First-principles data

Fe2PtNi in Cmmm, #65 / r²SCAN+rVV10 / near-Fermi-level density of states (DOS, window half-width ≈ 0.2 eV): 0.580 states/eV per atom / mean Fermi speed: 4.907 10⁵ m/s / spin polarization around the Fermi energy: -51.70 % / maximum local spin moment: 3.022 μB
Ta4MoS10, nanosheet / LDA / near-Fermi-level density of states (DOS, window half-width ≈ 0.2 eV): 0.506 states/eV per atom
La4ZrSi2O12 in R-3, #148 / r²SCAN / cell parameter a: 5.419 angstrom / unit-cell edge length c: 26.50 angstrom / crystal density: 6.616 g/cm³ / average nearest-neighbour interatomic distance: 1.961 angstrom / shortest Si–neighbor distance in the first coordination shell: 1.755 angstrom / longest Si bond length in the first coordination shell: 1.870 angstrom
Pb3As2O8 in C2, #5 / PBE+U / calculated lowest direct band-gap energy E_dir: 3.161 eV
BaI2 in R-3m, #166 / optB86b-vdW (remark: doubtful: it includes the strain energy of another functional's geometry) / enthalpy of formation: -2.10 eV per atom; vs experiment: BaI2 (Pnma): formation enthalpy = -602 kJ/mol (298 K)
Zr2V3Ni in R-3m, #166 / MACE-MPA-0 (machine-learned potential) / GH: 35.46 GPa / aggregate Young's modulus Y (VRH): 97.19 GPa / single-crystal elastic constant C11: 171.0 GPa / single-crystal elastic constant C12: 119.0 GPa / single-crystal elastic constant C13: 86.86 GPa / single-crystal elastic constant C33: 196.6 GPa
Sc4Ir7Co in C2/m, #12 / BLYP / near-Fermi-level density of states (DOS, window half-width ≈ 0.4 eV): 0.807 states/eV per atom
CoNiTi2O6 in R3 / rigid-ion Morse (force field) (remark: not the ground state) / cell volume per atom: 10.5 Å³ per atom
ordered CdS0.5Se0.25Te0.25 in P3m1, #156, +2.4% shear strain between [0001] and [1-100] / PBEsol / total energy per atom referenced to zero strain: 0.599 meV atom⁻¹ / shearing stress (τ): 0.293 GPa
GeSc2Se2Te2 in R3m, #160, +3% biaxial strain in the (0001) plane / rVV10 / near-Fermi-level density of states (DOS, window half-width ≈ 0.2 eV): 0.273 states/eV per atom / total energy per atom referenced to zero strain: 13.62 meV atom⁻¹ / average in-plane stress (σxx + σyy)/2 (tensile > 0): 2.530 GPa
InAl2F9 in P4/mmm, #123, at 6 GPa / HSE06 / calculated band gap: 7.53 eV
ordered CdS0.4Se0.4Te0.2 in R3m, #160 / LDA / enthalpy of formation: -0.52 eV per atom
ordered In0.5Al0.5Sb0.25P0.25As0.5 in P1, #1, P1 order with 67% unlike pairs / PET-OMAD-S+D3(BJ) (machine-learned potential) / longitudinal sound speed in the polycrystalline material: 4.551 km s⁻¹ / polycrystalline transverse sound velocity: 2.420 km s⁻¹ / Debye characteristic temperature from elastic data: 274.6 K
LaLuO3 in P3m1, #156, +2% biaxial strain in the (0001) plane / PBEsol / total energy per atom referenced to zero strain: 8.526 meV atom⁻¹ / average in-plane stress (σxx + σyy)/2 (tensile > 0): 4.795 GPa
FeCoPd in I4mm, #107 / EAM (force field) / minimum optical phonon frequency ω_min at the Γ point (imaginary modes negative): 144.6 cm⁻¹
VMoO5, nanosheet, +2% uniaxial strain in its plane, at right angles to a shortest lattice vector / PBEsol (remark: doubtful) / net magnetization: 0.09 μ_B/atom
ordered PbS0.2Se0.2Te0.6 in I4mm, #107 / GFN1-xTB (tight binding) / cell volume per atom: 28.1 Å³ per atom
Pb2TiSnO6 in Pmm2, #25, +1% biaxial strain in the (010) plane / r²SCAN0 / calculated band gap: 4.09 eV
ordered CaZr0.5Ti0.5O3 in P4/mmm, #123 / PBE (remark: doubtful: it includes the strain energy of another functional's geometry) / enthalpy of formation: -3.09 eV per atom
Mo3Nb3Al2C4 in P-3m1, #164, -1.5% uniaxial strain along [11-20] / PBE / cell volume per atom: 12.9 Å³ per atom
PtSe in P42/m, #84 / HSE03 / calculated lowest direct band-gap energy E_dir: 0.973 eV
BAlN2 in P3m1, #156 / PBEsol / crystal density: 3.334 g/cm³ / average nearest-neighbour interatomic distance: 1.649 angstrom / cell parameter a: 2.846 angstrom / unit-cell edge length c: 18.69 angstrom / B-site bond length averaged over the 4 nearest neighbours: 1.676 angstrom
ordered MgSn0.5Si0.25Ge0.25O3 in R3, #146 / MACE-MPA-0 (machine-learned potential) / enthalpy of formation: -2.33 eV per atom
InF3 in Pm-3m, -2% biaxial strain in the (110) plane / LDA / effective mass of electrons: 0.41 m_e